Computed values

crystal; space group; system; method; atomic volume [Å^3/atom]
Pt3Ti3Ge2Si; P3m1; (0001) in-plane biaxial strain of -1%; PET-OMat-S (machine-learned potential); 17.4